With PBE0, we obtain for Ga on Al's site in alpha-Al2O3 in R-3c a metastable transition level above valence band (0/-1) of 8.19 eV.
Calculations on a native Cu interstitial in CuErS2 in Pnma, No. 62 (in the growth regime where the defect forms most readily) with r²SCAN with HSE06 band edges (remark: further charges may be stable) yield a formation energy with Fermi level in mid gap of 0.69 eV.
Calculations on CuP10 in P-1, No. 2 with r²SCAN+rVV10 yield an exfoliation energy of 19.3 meV/Å², an exfoliation energy of 41 meV/atom, a layer ionisation energy of 5.33 eV and a layer electron affinity of 3.92 eV.
Calculations on Li vacancy in K2LiAlP2 in Ibam with r²SCAN with HSE06 band edges (remark: further charges may be stable) yield a unpaired electrons (charge 0) of 1 and a unpaired electrons (charge -1) of 0.00.
With r2SCAN, we obtain for a (100)-oriented In2RuLi surface in Fm-3m, No. 225 (top layer 2 In, then LiRu) a work function of 3.6 eV.
Calculations on a random alloy of Y0.5Sr0.5Si in Cmcm with r2SCAN yield a formation energy of -0.6 eV/atom.
Calculations on a (121)-oriented ZnY2S4 surface in Pnma, No. 62 (top layer half a plane of S, then S, half a plane of S and S, from the bulk band edges) with r2SCAN yield an ionization energy of 6.6 eV.
With r²SCAN with HSE06 band edges, we obtain for K incorporated on the Si sublattice in alpha-trisilicon tetranitride in P31c, No. 159 (6c lattice site at (0.08, 0.51, 0) in reduced coordinates) (remark: further charges may be stable) a unpaired electrons (charge 0) of 1, a unpaired electrons (charge -1) of 0.00, a unpaired electrons (charge -2) of 1 and a unpaired electrons (charge -3) of 0.00.